{"compound": "Y8NSe3S3", "space_group": "#166", "method": "r²SCAN", "average Bader volume of Y [Å^3]": 18.1, "average Bader volume of N [Å^3]": 18.1, "average Bader volume of Se [Å^3]": 32.2, "average Bader volume of S [Å^3]": 28.2}
{"compound": "Sr3TeO4I2", "space_group": "Amm2", "method": "r²SCAN", "average Bader volume of Sr [Å^3]": 18.4, "average Bader volume of Te [Å^3]": 19.9, "average Bader volume of I [Å^3]": 47.8, "average Bader volume of O [Å^3]": 15.6}
{"compound": "C8H7BrO2", "space_group": "#4", "method": "r2SCAN+rVV10", "average Bader volume of C [Å^3]": 9.7, "average Bader volume of H [Å^3]": 5.1, "average Bader volume of O [Å^3]": 15.5, "average Bader volume of Br [Å^3]": 39.0}
{"compound": "Ti-Mo-Sn compound Ti2MoSn", "space_group": "#123", "method": "r²SCAN", "average Bader volume of Ti [Å^3]": 11.2, "average Bader volume of Mo [Å^3]": 22.1, "average Bader volume of Sn [Å^3]": 23.7}
{"compound": "Y-Mg-Ir-Pd compound Y3Mg3IrPd2", "space_group": "#189", "method": "r²SCAN", "average Bader volume of Y [Å^3]": 17.0, "average Bader volume of Mg [Å^3]": 7.4, "average Bader volume of Ir [Å^3]": 45.0, "average Bader volume of Pd [Å^3]": 37.0}
{"compound": "Ca2Rh3CuSn4", "space_group": "P-4m2", "method": "r²SCAN", "average Bader volume of Ca [Å^3]": 14.8, "average Bader volume of Rh [Å^3]": 24.6, "average Bader volume of Cu [Å^3]": 17.5, "average Bader volume of Sn [Å^3]": 23.3}
{"compound": "C11H12Cl2N6O", "space_group": "#2", "method": "r2SCAN+rVV10", "average Bader volume of C [Å^3]": 8.6, "average Bader volume of H [Å^3]": 4.6, "average Bader volume of O [Å^3]": 17.1, "average Bader volume of N [Å^3]": 15.2, "average Bader volume of Cl [Å^3]": 28.7}
{"compound": "Sc-Pd-Sn compound Sc6PdSn2", "space_group": "#189", "method": "r²SCAN", "average Bader volume of Sc [Å^3]": 14.3, "average Bader volume of Pd [Å^3]": 38.0, "average Bader volume of Sn [Å^3]": 40.2}
{"compound": "silver gold fluoride Ag6AuF12", "space_group": "#2", "method": "r²SCAN", "average Bader volume of Ag [Å^3]": 18.0, "average Bader volume of Au [Å^3]": 16.8, "average Bader volume of F [Å^3]": 13.7}
{"compound": "Pd-Pt-Au compound Pd2Pt4Au", "space_group": "#12", "method": "r²SCAN", "average Bader volume of Pd [Å^3]": 14.1, "average Bader volume of Pt [Å^3]": 15.9, "average Bader volume of Au [Å^3]": 16.2}
{"compound": "CsCOF3", "space_group": "#14", "method": "r²SCAN", "average Bader volume of Cs [Å^3]": 36.5, "average Bader volume of C [Å^3]": 2.2, "average Bader volume of O [Å^3]": 18.1, "average Bader volume of F [Å^3]": 16.3}
{"compound": "potassium thallium technetium bromide KTlTcBr6", "space_group": "#163", "method": "r2SCAN+rVV10", "average Bader volume of K [Å^3]": 22.4, "average Bader volume of Tl [Å^3]": 33.3, "average Bader volume of Tc [Å^3]": 13.9, "average Bader volume of Br [Å^3]": 38.8}
{"compound": "Tb2Mg", "space_group": "I4/mmm", "method": "r²SCAN", "average Bader volume of Tb [Å^3]": 29.7, "average Bader volume of Mg [Å^3]": 27.7}
{"compound": "La-Mg-Al compound La2MgAl", "space_group": "#123", "method": "r²SCAN", "average Bader volume of La [Å^3]": 28.5, "average Bader volume of Mg [Å^3]": 28.7, "average Bader volume of Al [Å^3]": 32.8}
{"compound": "cesium lanthanum actinium oxide Cs3LaAc2O6", "space_group": "#12", "method": "r²SCAN", "average Bader volume of Cs [Å^3]": 32.8, "average Bader volume of La [Å^3]": 19.7, "average Bader volume of Ac [Å^3]": 22.8, "average Bader volume of O [Å^3]": 17.3}
{"compound": "niobium phosphide NbP", "space_group": "#109", "method": "r²SCAN", "average Bader volume of Nb [Å^3]": 13.9, "average Bader volume of P [Å^3]": 18.0}
{"compound": "ZrTi6Sn6", "space_group": "P6/mmm", "method": "r²SCAN", "average Bader volume of Zr [Å^3]": 17.8, "average Bader volume of Ti [Å^3]": 12.7, "average Bader volume of Sn [Å^3]": 28.6}
{"compound": "Pd8Sb2Te", "space_group": "C2/m", "method": "r²SCAN", "average Bader volume of Pd [Å^3]": 16.8, "average Bader volume of Sb [Å^3]": 17.0, "average Bader volume of Te [Å^3]": 19.6}
{"compound": "Ba10N5Cl4F", "space_group": "#166", "method": "r2SCAN+rVV10", "average Bader volume of Ba [Å^3]": 27.2, "average Bader volume of N [Å^3]": 21.1, "average Bader volume of Cl [Å^3]": 32.8, "average Bader volume of F [Å^3]": 16.5}
{"compound": "hafnium rhodium antimonide HfRh8Sb2", "space_group": "#71", "method": "r²SCAN", "average Bader volume of Hf [Å^3]": 11.7, "average Bader volume of Rh [Å^3]": 16.4, "average Bader volume of Sb [Å^3]": 16.5}
{"compound": "HfZrBi", "space_group": "Pnma", "method": "r²SCAN", "average Bader volume of Hf [Å^3]": 20.1, "average Bader volume of Zr [Å^3]": 18.9, "average Bader volume of Bi [Å^3]": 31.5}
{"compound": "Ba-Ag-In compound BaAgIn", "space_group": "#12", "method": "r²SCAN", "average Bader volume of Ba [Å^3]": 29.6, "average Bader volume of Ag [Å^3]": 29.9, "average Bader volume of In [Å^3]": 32.0}
{"compound": "Ba-Rh-Au-Sn compound Ba2Rh3AuSn4", "space_group": "#115", "method": "r²SCAN", "average Bader volume of Ba [Å^3]": 25.5, "average Bader volume of Rh [Å^3]": 24.1, "average Bader volume of Au [Å^3]": 25.3, "average Bader volume of Sn [Å^3]": 23.0}
{"compound": "Ta3Se4", "space_group": "C2/m", "method": "r²SCAN", "average Bader volume of Ta [Å^3]": 14.8, "average Bader volume of Se [Å^3]": 23.7}
{"compound": "SrK4Si3O9", "space_group": "#40", "method": "r²SCAN", "average Bader volume of K [Å^3]": 19.1, "average Bader volume of Sr [Å^3]": 17.0, "average Bader volume of Si [Å^3]": 2.9, "average Bader volume of O [Å^3]": 17.6}
{"compound": "rubidium magnesium mercury fluoride Rb2Mg3HgF12", "space_group": "#166", "method": "r²SCAN", "average Bader volume of Rb [Å^3]": 29.1, "average Bader volume of Mg [Å^3]": 4.4, "average Bader volume of Hg [Å^3]": 14.4, "average Bader volume of F [Å^3]": 15.8}
{"compound": "Ba-Sr-Ni-Rh compound Ba6Sr2NiRh", "space_group": "#225", "method": "r²SCAN", "average Bader volume of Ba [Å^3]": 41.5, "average Bader volume of Sr [Å^3]": 80.6, "average Bader volume of Ni [Å^3]": 39.3, "average Bader volume of Rh [Å^3]": 43.7}
{"compound": "half-Heusler PtYbSb", "method": "r²SCAN", "average Bader volume of Yb [Å^3]": 15.6, "average Bader volume of Pt [Å^3]": 26.3, "average Bader volume of Sb [Å^3]": 28.9}
{"compound": "Ba3Zn3Bi", "space_group": "P63/m", "method": "r²SCAN", "average Bader volume of Ba [Å^3]": 34.3, "average Bader volume of Zn [Å^3]": 26.0, "average Bader volume of Bi [Å^3]": 63.4}
{"compound": "In-Ga compound InGa2", "space_group": "#139", "method": "r²SCAN", "average Bader volume of In [Å^3]": 23.0, "average Bader volume of Ga [Å^3]": 19.6}
{"compound": "NiGdBC", "space_group": "#129", "method": "r²SCAN", "average Bader volume of Gd [Å^3]": 15.1, "average Bader volume of Ni [Å^3]": 12.0, "average Bader volume of B [Å^3]": 6.5, "average Bader volume of C [Å^3]": 15.6}
{"compound": "BaMg2InSn", "space_group": "P4/nmm", "method": "r²SCAN", "average Bader volume of Ba [Å^3]": 30.3, "average Bader volume of Mg [Å^3]": 9.1, "average Bader volume of In [Å^3]": 42.5, "average Bader volume of Sn [Å^3]": 55.4}